Simulation summary

## Ta4Re3Ir (No. 47)
PBEsol results
B0: 299 GPa

## Sr8AuAs5 (I-4), neutral Sr vacancy (site 1 of 2), 28-atom cell
PBEsol results
remark: doubtful: the moment doesn't fit the electron count, so bands are partly filled on this k-mesh
total magnetization of the cell: 0.772 μ_B
maximum local spin moment: 0.104 μ_B

## Mg3Cd3STe5 (No. 156), neutral S vacancy (V_S), 48-atom cell, from the pure elements
PBEsol+D3(BJ) results
remark: doubtful: it includes the strain energy of another functional's geometry
defect formation energy: 3.02 eV

## InGaAl4As6 (No. 156), neutral Al vacancy (V_Al) (site 4 of 4), 48-atom cell
DD-RSH-CAM results
remark: doubtful: the moment doesn't fit the electron count, so bands are partly filled on this k-mesh
computed width of the largest electronic gap close to EF: 0.546 eV
computed ε(lowest unoccupied) − ε(highest occupied): 0.000 eV
total magnetization of the cell: 2 μ_B
maximum local spin moment: 0.329 μ_B

## MgYAuCu, slab model of the (110) surface, about 7 Å thick, with Ag for the outermost Au
SCAN+rVV10 results
remark: doubtful
density of states within about 0.2 eV of the Fermi energy: 0.475 states/eV per atom

## Pd2NiAu (No. 166), (11-20) slab, 5.5 Å film
HSE06 results
computed energy gap: 0.00 eV

## Ni (nickel) (No. 225), (110) slab, 4.9 Å film
EAM (force field) results
specific surface energy: 2.05 J m-2
measured: Ni (Fm-3m): mean surface energy 2.28 J/m²

## Sc3InBi2O4 (Amm2)
r2SCAN results
formation energy per atom: -2.34 eV atom⁻¹

## In4Al2P3As3 (No. 146), neutral As vacancy (V_As) (site 1 of 3), 24-atom cell, from the pure elements
SOGGA results
remark: doubtful
defect formation energy: 1.73 eV

## scrutinyite (plumbic oxide), S-for-O substitution (S_O), 1 in 16
HSE06 results
remark: doubtful: it includes the strain energy of another functional's geometry
energy of substitution: 2.51 eV

## TiSnTaSe6 (No. 156), Al-for-Sn substitution (Al_Sn), 1 in 4
HSE06+D3(BJ) results
density of states within about 0.4 eV of the Fermi energy: 0.250 states/eV per atom

## LiZrRhPb (No. 216), (110) slab, 11.5 Å film
HSE06 results
E_vac − E_CBM: 3.05 eV

## Na2CdSnBr6 (No. 146), neutral Br vacancy (V_Br) (site 2 of 2), 30-atom cell, from the pure elements
PBEsol results
remark: doubtful
defect formation energy: 2.91 eV

## La2Ni3Pd4 (No. 69)
LDA results
remark: doubtful: it includes the strain energy of another functional's geometry
formation energy per atom: -0.48 eV atom⁻¹

## B2 nickel monoaluminide, Hf-for-Ni substitution (Hf_Ni), 1 in 16
r2SCAN results
density of states within about 0.4 eV of the Fermi energy: 0.520 states/eV per atom

## Ti5N2 (No. 2), neutral Ti vacancy (V_Ti) (site 1 of 3), 28-atom cell
r2SCAN results
mean radial displacement of the defect's first coordination shell (positive outward): 0.054 Å
maximum atomic displacement in the host lattice: 0.110 Å